Simulation summary

Crystal  Symmetry  Case  Theory  Mean atomic volume [Å³/atom]
AlBN2  P-4m2  +2% biaxial strain in the (110) plane  r2SCAN+D3(BJ)  8.2